Simulation summary

rev-vdW-DF2//r²SCAN+rVV10 run on bare W(110), reaction [C5H7O2]* + Ta(NMe2)5 → NMe2* + [C5H7O2]Ta(NMe2)4* (Ta(NMe2)5 = pentakis(dimethylamido)tantalum) at a full inhibitor layer of acetylacetone (enol) (bound by Hacac → C5H7O2* + ½ H2; 2.7 per nm²), 1.48 nm² cell (remark: not checked against measurements; from a constrained structure, not a true saddle) finished: ΔETS (vs. separated reactants) = 4.91 eV, surface reaction barrier starting from the adsorbed state = 5.57 eV
DFT (PBEsol) run on α-alumina, Na interstitial defect, at the lowest point of the migration energy curve (remark: not checked against measurements) finished: minimum principal component of the elastic dipole tensor, charge state +1, Fermi level at the valence band maximum (positive for expansion) = 8.2 eV, middle principal elastic dipole moment at charge +1, Fermi level at VBM (sign convention: positive expands the crystal) = 8.2 eV, largest elastic dipole eigenvalue at charge +1, Fermi energy at the valence-band maximum (positive if the lattice expands) = 28.1 eV
r2SCAN meta-GGA run on quartz (silica) (P3_221, no. 154), Cr substitutional on Si finished: nearest-neighbor Cr-O distance (charge state +2) = 1.64 Å, distance of the Cr atom from the lattice site, charge +2 = 0.00 Å, nearest-neighbor Cr-O distance (charge state -1) = 1.85 Å, distance of the Cr atom from the lattice site, charge -1 = 0.21 Å, nearest-neighbor Cr-O distance (charge state -2) = 1.97 Å, distance of the Cr atom from the lattice site, charge -2 = 0.18 Å
rev-vdW-DF2//r²SCAN+rVV10 run on Pt(111) + 0.9 Br nm⁻² (terrace), etch step *PtBr + *Br → PtBr2(g) (the Pt is an adatom, and takes Br from the terrace), surface unit cell of 1.07 nm² (remark: not checked against measurements; its electronic state is in doubt; the open-shell product is less sure) finished: ΔE_rxn (to separated products) = 3.34 eV, energy of the desorbed gaseous product relative to its adsorbed state = 3.55 eV
r2SCAN meta-GGA run on N in an interstitial site at the coincidence boundary between TiSi2(001) (C54 phase) and TiN(111) (Ti-terminated), most stable interstitial site, one solute atom per 1.38 nm², matched at 7:19 surface cells, rotated by 4.2°, TiN strained by -3.1% and -3.6%, with a the shortest axis and c the longest (remark: not checked against measurements; an idealized interface, with no sites tried inside the TiN; may not be fully relaxed; the host has moments that may be an artifact; the interface was relaxed in a higher electronic state) finished: interstitial segregation energy with respect to bulk TiSi2 (negative if segregation is exothermic) = -2.36 eV
HISS run on S on O's site near the interface of amorphous Al2O3 on monolayer MoS2, a-Al2O3 side, 1.0 Å from interface 1, site with 3 Al nearest neighbors (remark: one site in one model; includes a wider rearrangement of the stack; not converged with the cell's size; the same calculation in HSE06 missed its lab check) finished: ε(+2/0) − E_VBM (monolayer MoS2) = 0.72 eV
r²SCAN+rVV10 run on a free-standing (110) film of 8 cation layers cut from polar orthorhombic (Pca21) HfO2, polar axis c, with 3 HF taken up on each face per 36 Å² cell (remark: not checked against measurements) finished: deviation of the cation interplanar spacing d_1,2 from its bulk value (planes indexed from the surface, averaged over the two film surfaces) = 2.7 %, deviation of the cation interplanar spacing d_2,3 from its bulk value (planes indexed from the surface, averaged over the two film surfaces) = -1.5 %, deviation of the cation interplanar spacing d_3,4 from its bulk value (planes indexed from the surface, averaged over the two film surfaces) = 2.0 %, deviation of the cation interplanar spacing d_4,5 from its bulk value (planes indexed from the surface, averaged over the two film surfaces) = -1.1 %
ωB97M(2)//PBE0-D3(BJ) run on the gas-phase reaction PdCp(allyl) + H2 → Pd(allyl)H + CpH (remark: not checked against measurements) finished: 298 K reaction enthalpy = 157.6 kJ mol⁻¹